First-principles data

We ran r²SCAN+rVV10 on PaNd$_{2}$Rb$_{2}$S$_{6}$ (space group C2/m) and found that its absolute local spin moment on Pa with SOC included and 4f moments omitted is 0.86 μ_B and its net non-4f spin moment including spin–orbit interaction is 0.95 μB per formula unit.

We ran HSE06 on ReMgCa$_{2}$N$_{4}$ (space group Pmn2$_{1}$) and found that its calculated min. direct gap is 0.98 eV.